Formula	System	Functional	Remark	Result
gas-phase ligand exchange between WOCl4 and Al(CH3)3 to form WO(CH3)Cl3 and Al(CH3)2Cl	-	PW6B95-D3(BJ)//ωB97X-D3(BJ)	not checked against measurements	enthalpy of the singlet transition state for step 1 of 2 relative to the separated reactants at 298 K -50.0 kJ/mol
the gas-phase oxidative addition Ru(chd)(CO)2 + H2 → RuH2(chd)(CO)2	chd: 1,3-cyclohexadiene	ωB97M-V//ωB97X-D3(BJ)	this method missed its lab check on activation energies; a lower saddle may exist	enthalpy of the singlet transition state for step 2 of 2 relative to the separated reactants at 298 K -50.8 kJ/mol